DFT results

crystal & system & method & remark & defect binding energy at the domain wall, where positive values favor binding [eV] \\
\hline
paired Si_Hf and V_O at the 180° DW on (010) in o-HfO$_2$ (Pca2_1) & DW with no tetragonal-mode reversal or polar-layer shift, charge state 0, complex at (0, 0, 0) and (0.25, -0.25, 0.25) of the nonpolar parent, 3-coordinate O site, 53 Å² of DW per complex & HSE06 on r2SCAN+rVV10 geometries & not checked against measurements; the defect partly reverses its neighbours; the wall slides freely from some places & 0.760 \\